crystal; space group; system; functional; result
orthorhombic Be15Se17; #35; -; a learned potential, on slabs that it relaxed and DFT didn't; "mean surface energy of the equilibrium shape, from slabs that a learned potential relaxed and DFT didn't 0.33 J/m²; share of the equilibrium shape on its main form of face, from slabs that a learned potential relaxed and DFT didn't 67 %; flatness of the equilibrium shape, from slabs that a learned potential relaxed and DFT didn't 4.21; elongation of the equilibrium shape, from slabs that a learned potential relaxed and DFT didn't 1.09; sphericity of the equilibrium shape, from slabs that a learned potential relaxed and DFT didn't 0.65"
ScHf2Tl2N2; P-3m1; -; a learned potential, on slabs that it relaxed and DFT didn't; "mean surface energy of the equilibrium shape, from slabs that a learned potential relaxed and DFT didn't 1.20 J/m²; share of the equilibrium shape on its main form of face, from slabs that a learned potential relaxed and DFT didn't 66 %; flatness of the equilibrium shape, from slabs that a learned potential relaxed and DFT didn't 1.29; elongation of the equilibrium shape, from slabs that a learned potential relaxed and DFT didn't 1; sphericity of the equilibrium shape, from slabs that a learned potential relaxed and DFT didn't 0.85"
sanbornite (barium disilicate); -; -; a learned potential, on slabs that it relaxed and DFT didn't; "mean surface energy of the equilibrium shape, from slabs that a learned potential relaxed and DFT didn't 0.91 J/m²; share of the equilibrium shape on its main form of face, from slabs that a learned potential relaxed and DFT didn't 42 %; flatness of the equilibrium shape, from slabs that a learned potential relaxed and DFT didn't 1.32; elongation of the equilibrium shape, from slabs that a learned potential relaxed and DFT didn't 1.73; sphericity of the equilibrium shape, from slabs that a learned potential relaxed and DFT didn't 0.83"
hexagonal Gd2O3; P-3m1; face: (0 0 1); a learned potential, on slabs that it relaxed and DFT didn't; "mean surface energy of the equilibrium shape, from slabs that a learned potential relaxed and DFT didn't 1.16 J/m²; share of the equilibrium shape on its main form of face, from slabs that a learned potential relaxed and DFT didn't 59 %; flatness of the equilibrium shape, from slabs that a learned potential relaxed and DFT didn't 1.13; elongation of the equilibrium shape, from slabs that a learned potential relaxed and DFT didn't 1; sphericity of the equilibrium shape, from slabs that a learned potential relaxed and DFT didn't 0.90; share of the equilibrium shape on {001}, from slabs that a learned potential relaxed and DFT didn't 20 %"
A15 Ta3Ge; Pm-3n; -; a learned potential, on slabs that it relaxed and DFT didn't; "mean surface energy of the equilibrium shape, from slabs that a learned potential relaxed and DFT didn't 2.39 J/m²; share of the equilibrium shape on its main form of face, from slabs that a learned potential relaxed and DFT didn't 77 %; flatness of the equilibrium shape, from slabs that a learned potential relaxed and DFT didn't 1; elongation of the equilibrium shape, from slabs that a learned potential relaxed and DFT didn't 1; sphericity of the equilibrium shape, from slabs that a learned potential relaxed and DFT didn't 0.97"
Pd9Se; P4/nmm; -; a learned potential, on slabs that it relaxed and DFT didn't; "mean surface energy of the equilibrium shape, from slabs that a learned potential relaxed and DFT didn't 0.70 J/m²; share of the equilibrium shape on its main form of face, from slabs that a learned potential relaxed and DFT didn't 74 %; flatness of the equilibrium shape, from slabs that a learned potential relaxed and DFT didn't 5.3; elongation of the equilibrium shape, from slabs that a learned potential relaxed and DFT didn't 1; sphericity of the equilibrium shape, from slabs that a learned potential relaxed and DFT didn't 0.60"
hexagonal Fe2Gd2I; #194; face: (0 0 1); a learned potential, on slabs that it relaxed and DFT didn't; "mean surface energy of the equilibrium shape, from slabs that a learned potential relaxed and DFT didn't 0.89 J/m²; share of the equilibrium shape on its main form of face, from slabs that a learned potential relaxed and DFT didn't 50 %; flatness of the equilibrium shape, from slabs that a learned potential relaxed and DFT didn't 2.24; elongation of the equilibrium shape, from slabs that a learned potential relaxed and DFT didn't 1; sphericity of the equilibrium shape, from slabs that a learned potential relaxed and DFT didn't 0.83; share of the equilibrium shape on {001}, from slabs that a learned potential relaxed and DFT didn't 50 %"
tetragonal AlMn2La2Na2O10; #139; face: (0 0 1); a learned potential, on slabs that it relaxed and DFT didn't; "mean surface energy of the equilibrium shape, from slabs that a learned potential relaxed and DFT didn't 0.74 J/m²; share of the equilibrium shape on its main form of face, from slabs that a learned potential relaxed and DFT didn't 54 %; flatness of the equilibrium shape, from slabs that a learned potential relaxed and DFT didn't 2.28; elongation of the equilibrium shape, from slabs that a learned potential relaxed and DFT didn't 1; sphericity of the equilibrium shape, from slabs that a learned potential relaxed and DFT didn't 0.81; share of the equilibrium shape on {001}, from slabs that a learned potential relaxed and DFT didn't 54 %"
rhombohedral Rh3Zn2O8; #166; -; a learned potential, on slabs that it relaxed and DFT didn't; "mean surface energy of the equilibrium shape, from slabs that a learned potential relaxed and DFT didn't 0.86 J/m²; share of the equilibrium shape on its main form of face, from slabs that a learned potential relaxed and DFT didn't 59 %; flatness of the equilibrium shape, from slabs that a learned potential relaxed and DFT didn't 1.59; elongation of the equilibrium shape, from slabs that a learned potential relaxed and DFT didn't 1; sphericity of the equilibrium shape, from slabs that a learned potential relaxed and DFT didn't 0.81"
KPO3; P213; -; a learned potential, on slabs that it relaxed and DFT didn't; "mean surface energy of the equilibrium shape, from slabs that a learned potential relaxed and DFT didn't 0.35 J/m²; share of the equilibrium shape on its main form of face, from slabs that a learned potential relaxed and DFT didn't 74 %; flatness of the equilibrium shape, from slabs that a learned potential relaxed and DFT didn't 1; elongation of the equilibrium shape, from slabs that a learned potential relaxed and DFT didn't 1; sphericity of the equilibrium shape, from slabs that a learned potential relaxed and DFT didn't 0.94"
hexagonal Cu3CoHf3Si2; #189; face: (0 0 1); a learned potential, on slabs that it relaxed and DFT didn't; "mean surface energy of the equilibrium shape, from slabs that a learned potential relaxed and DFT didn't 2.25 J/m²; share of the equilibrium shape on its main form of face, from slabs that a learned potential relaxed and DFT didn't 49 %; flatness of the equilibrium shape, from slabs that a learned potential relaxed and DFT didn't 1; elongation of the equilibrium shape, from slabs that a learned potential relaxed and DFT didn't 1.06; sphericity of the equilibrium shape, from slabs that a learned potential relaxed and DFT didn't 0.96; share of the equilibrium shape on {001}, from slabs that a learned potential relaxed and DFT didn't 2 %"
monoclinic Sr4Ta4O15; #8; -; a learned potential, on slabs that it relaxed and DFT didn't; "mean surface energy of the equilibrium shape, from slabs that a learned potential relaxed and DFT didn't 1.00 J/m²; share of the equilibrium shape on its main form of face, from slabs that a learned potential relaxed and DFT didn't 45 %; flatness of the equilibrium shape, from slabs that a learned potential relaxed and DFT didn't 1.97; elongation of the equilibrium shape, from slabs that a learned potential relaxed and DFT didn't 1.13; sphericity of the equilibrium shape, from slabs that a learned potential relaxed and DFT didn't 0.84"
cubic zinc orthovanadate; #212; -; a learned potential, on slabs that it relaxed and DFT didn't; "mean surface energy of the equilibrium shape, from slabs that a learned potential relaxed and DFT didn't 0.78 J/m²; share of the equilibrium shape on its main form of face, from slabs that a learned potential relaxed and DFT didn't 99 %; flatness of the equilibrium shape, from slabs that a learned potential relaxed and DFT didn't 1; elongation of the equilibrium shape, from slabs that a learned potential relaxed and DFT didn't 1; sphericity of the equilibrium shape, from slabs that a learned potential relaxed and DFT didn't 0.93"
YTaSb2O7; C2221; -; a learned potential, on slabs that it relaxed and DFT didn't; "mean surface energy of the equilibrium shape, from slabs that a learned potential relaxed and DFT didn't 0.56 J/m²; share of the equilibrium shape on its main form of face, from slabs that a learned potential relaxed and DFT didn't 36 %; flatness of the equilibrium shape, from slabs that a learned potential relaxed and DFT didn't 1.75; elongation of the equilibrium shape, from slabs that a learned potential relaxed and DFT didn't 1.06; sphericity of the equilibrium shape, from slabs that a learned potential relaxed and DFT didn't 0.85"
trigonal BeCN2; #165; -; a learned potential, on slabs that it relaxed and DFT didn't; "mean surface energy of the equilibrium shape, from slabs that a learned potential relaxed and DFT didn't 0.56 J/m²; share of the equilibrium shape on its main form of face, from slabs that a learned potential relaxed and DFT didn't 82 %; flatness of the equilibrium shape, from slabs that a learned potential relaxed and DFT didn't 1; elongation of the equilibrium shape, from slabs that a learned potential relaxed and DFT didn't 4.14; sphericity of the equilibrium shape, from slabs that a learned potential relaxed and DFT didn't 0.75"
Sn; P43212; -; a learned potential, on slabs that it relaxed and DFT didn't; "mean surface energy of the equilibrium shape, from slabs that a learned potential relaxed and DFT didn't 0.69 J/m²; share of the equilibrium shape on its main form of face, from slabs that a learned potential relaxed and DFT didn't 45 %; flatness of the equilibrium shape, from slabs that a learned potential relaxed and DFT didn't 1.17; elongation of the equilibrium shape, from slabs that a learned potential relaxed and DFT didn't 1; sphericity of the equilibrium shape, from slabs that a learned potential relaxed and DFT didn't 0.95"
hexagonal Ni3CaO6; #176; -; a learned potential, on slabs that it relaxed and DFT didn't; "mean surface energy of the equilibrium shape, from slabs that a learned potential relaxed and DFT didn't 1.17 J/m²; share of the equilibrium shape on its main form of face, from slabs that a learned potential relaxed and DFT didn't 33 %; flatness of the equilibrium shape, from slabs that a learned potential relaxed and DFT didn't 1; elongation of the equilibrium shape, from slabs that a learned potential relaxed and DFT didn't 1.06; sphericity of the equilibrium shape, from slabs that a learned potential relaxed and DFT didn't 0.96"
orthorhombic Fe2GeO5; #62; -; a learned potential, on slabs that it relaxed and DFT didn't; "mean surface energy of the equilibrium shape, from slabs that a learned potential relaxed and DFT didn't 1.01 J/m²; share of the equilibrium shape on its main form of face, from slabs that a learned potential relaxed and DFT didn't 33 %; flatness of the equilibrium shape, from slabs that a learned potential relaxed and DFT didn't 1.31; elongation of the equilibrium shape, from slabs that a learned potential relaxed and DFT didn't 1.31; sphericity of the equilibrium shape, from slabs that a learned potential relaxed and DFT didn't 0.85"
hexagonal Bi2MnHo3Ca3; #189; face: (0 0 1); a learned potential, on slabs that it relaxed and DFT didn't; "mean surface energy of the equilibrium shape, from slabs that a learned potential relaxed and DFT didn't 0.82 J/m²; share of the equilibrium shape on its main form of face, from slabs that a learned potential relaxed and DFT didn't 38 %; flatness of the equilibrium shape, from slabs that a learned potential relaxed and DFT didn't 1; elongation of the equilibrium shape, from slabs that a learned potential relaxed and DFT didn't 1.15; sphericity of the equilibrium shape, from slabs that a learned potential relaxed and DFT didn't 0.95; share of the equilibrium shape on {001}, from slabs that a learned potential relaxed and DFT didn't 7 %"
hexagonal La3NTe; #194; -; a learned potential, on slabs that it relaxed and DFT didn't; "mean surface energy of the equilibrium shape, from slabs that a learned potential relaxed and DFT didn't 0.71 J/m²; share of the equilibrium shape on its main form of face, from slabs that a learned potential relaxed and DFT didn't 52 %; flatness of the equilibrium shape, from slabs that a learned potential relaxed and DFT didn't 1; elongation of the equilibrium shape, from slabs that a learned potential relaxed and DFT didn't 1.55; sphericity of the equilibrium shape, from slabs that a learned potential relaxed and DFT didn't 0.93"
NH4MgF3; I4/mcm; face: (0 0 1); a learned potential, on slabs that it relaxed and DFT didn't; "mean surface energy of the equilibrium shape, from slabs that a learned potential relaxed and DFT didn't 0.58 J/m²; share of the equilibrium shape on its main form of face, from slabs that a learned potential relaxed and DFT didn't 33 %; flatness of the equilibrium shape, from slabs that a learned potential relaxed and DFT didn't 1; elongation of the equilibrium shape, from slabs that a learned potential relaxed and DFT didn't 1.09; sphericity of the equilibrium shape, from slabs that a learned potential relaxed and DFT didn't 0.94; share of the equilibrium shape on {001}, from slabs that a learned potential relaxed and DFT didn't 15 %"
triclinic aluminum fluoride; #2; -; a learned potential, on slabs that it relaxed and DFT didn't; "mean surface energy of the equilibrium shape, from slabs that a learned potential relaxed and DFT didn't 0.76 J/m²; share of the equilibrium shape on its main form of face, from slabs that a learned potential relaxed and DFT didn't 54 %; flatness of the equilibrium shape, from slabs that a learned potential relaxed and DFT didn't 2.08; elongation of the equilibrium shape, from slabs that a learned potential relaxed and DFT didn't 1.14; sphericity of the equilibrium shape, from slabs that a learned potential relaxed and DFT didn't 0.78"
tetragonal BiSn2In; #122; face: (0 0 1); a learned potential, on slabs that it relaxed and DFT didn't; "mean surface energy of the equilibrium shape, from slabs that a learned potential relaxed and DFT didn't 0.50 J/m²; share of the equilibrium shape on its main form of face, from slabs that a learned potential relaxed and DFT didn't 52 %; flatness of the equilibrium shape, from slabs that a learned potential relaxed and DFT didn't 1.01; elongation of the equilibrium shape, from slabs that a learned potential relaxed and DFT didn't 1; sphericity of the equilibrium shape, from slabs that a learned potential relaxed and DFT didn't 0.96; share of the equilibrium shape on {001}, from slabs that a learned potential relaxed and DFT didn't 8 %"
cubic CuLi3; #225; face: (1 0 0); a learned potential, on slabs that it relaxed and DFT didn't; "mean surface energy of the equilibrium shape, from slabs that a learned potential relaxed and DFT didn't 0.67 J/m²; share of the equilibrium shape on its main form of face, from slabs that a learned potential relaxed and DFT didn't 36 %; flatness of the equilibrium shape, from slabs that a learned potential relaxed and DFT didn't 1; elongation of the equilibrium shape, from slabs that a learned potential relaxed and DFT didn't 1; sphericity of the equilibrium shape, from slabs that a learned potential relaxed and DFT didn't 0.99; share of the equilibrium shape on {100}, from slabs that a learned potential relaxed and DFT didn't 8 %"
Cs2PtIn4; I4/mmm; -; a learned potential, on slabs that it relaxed and DFT didn't; "mean surface energy of the equilibrium shape, from slabs that a learned potential relaxed and DFT didn't 0.18 J/m²; share of the equilibrium shape on its main form of face, from slabs that a learned potential relaxed and DFT didn't 49 %; flatness of the equilibrium shape, from slabs that a learned potential relaxed and DFT didn't 2.17; elongation of the equilibrium shape, from slabs that a learned potential relaxed and DFT didn't 1; sphericity of the equilibrium shape, from slabs that a learned potential relaxed and DFT didn't 0.83"
tetragonal TaGaCd2N4; #121; face: (0 0 1); a learned potential, on slabs that it relaxed and DFT didn't; "mean surface energy of the equilibrium shape, from slabs that a learned potential relaxed and DFT didn't 1.82 J/m²; share of the equilibrium shape on its main form of face, from slabs that a learned potential relaxed and DFT didn't 42 %; flatness of the equilibrium shape, from slabs that a learned potential relaxed and DFT didn't 1; elongation of the equilibrium shape, from slabs that a learned potential relaxed and DFT didn't 1.05; sphericity of the equilibrium shape, from slabs that a learned potential relaxed and DFT didn't 0.95; share of the equilibrium shape on {001}, from slabs that a learned potential relaxed and DFT didn't 7 %"
monoclinic Zr6Bi2O15; #4; face: (4 1 -1); a learned potential, on slabs that it relaxed and DFT didn't; "mean surface energy of the equilibrium shape, from slabs that a learned potential relaxed and DFT didn't 1.08 J/m²; share of the equilibrium shape on its main form of face, from slabs that a learned potential relaxed and DFT didn't 35 %; flatness of the equilibrium shape, from slabs that a learned potential relaxed and DFT didn't 1.71; elongation of the equilibrium shape, from slabs that a learned potential relaxed and DFT didn't 1.13; sphericity of the equilibrium shape, from slabs that a learned potential relaxed and DFT didn't 0.87; share of the equilibrium shape on {41−1}, from slabs that a learned potential relaxed and DFT didn't 23 %"
rhombohedral Hf2Y3CsO9; #166; -; a learned potential, on slabs that it relaxed and DFT didn't; "mean surface energy of the equilibrium shape, from slabs that a learned potential relaxed and DFT didn't 0.78 J/m²; share of the equilibrium shape on its main form of face, from slabs that a learned potential relaxed and DFT didn't 51 %; flatness of the equilibrium shape, from slabs that a learned potential relaxed and DFT didn't 2.29; elongation of the equilibrium shape, from slabs that a learned potential relaxed and DFT didn't 1; sphericity of the equilibrium shape, from slabs that a learned potential relaxed and DFT didn't 0.79"
trigonal Ta4Li4O9; #162; -; a learned potential, on slabs that it relaxed and DFT didn't; "mean surface energy of the equilibrium shape, from slabs that a learned potential relaxed and DFT didn't 0.85 J/m²; share of the equilibrium shape on its main form of face, from slabs that a learned potential relaxed and DFT didn't 68 %; flatness of the equilibrium shape, from slabs that a learned potential relaxed and DFT didn't 3.96; elongation of the equilibrium shape, from slabs that a learned potential relaxed and DFT didn't 1; sphericity of the equilibrium shape, from slabs that a learned potential relaxed and DFT didn't 0.65"
tetragonal SCBO; #121; -; a learned potential, on slabs that it relaxed and DFT didn't; "mean surface energy of the equilibrium shape, from slabs that a learned potential relaxed and DFT didn't 0.68 J/m²; share of the equilibrium shape on its main form of face, from slabs that a learned potential relaxed and DFT didn't 87 %; flatness of the equilibrium shape, from slabs that a learned potential relaxed and DFT didn't 1.9; elongation of the equilibrium shape, from slabs that a learned potential relaxed and DFT didn't 1; sphericity of the equilibrium shape, from slabs that a learned potential relaxed and DFT didn't 0.81"
orthorhombic Ta8SbSe; #25; -; a learned potential, on slabs that it relaxed and DFT didn't; "mean surface energy of the equilibrium shape, from slabs that a learned potential relaxed and DFT didn't 1.51 J/m²; share of the equilibrium shape on its main form of face, from slabs that a learned potential relaxed and DFT didn't 51 %; flatness of the equilibrium shape, from slabs that a learned potential relaxed and DFT didn't 2.28; elongation of the equilibrium shape, from slabs that a learned potential relaxed and DFT didn't 1.04; sphericity of the equilibrium shape, from slabs that a learned potential relaxed and DFT didn't 0.82"
CsAgHfTeSe2; Cmcm; -; a learned potential, on slabs that it relaxed and DFT didn't; "mean surface energy of the equilibrium shape, from slabs that a learned potential relaxed and DFT didn't 0.39 J/m²; share of the equilibrium shape on its main form of face, from slabs that a learned potential relaxed and DFT didn't 30 %; flatness of the equilibrium shape, from slabs that a learned potential relaxed and DFT didn't 1.01; elongation of the equilibrium shape, from slabs that a learned potential relaxed and DFT didn't 1.24; sphericity of the equilibrium shape, from slabs that a learned potential relaxed and DFT didn't 0.94"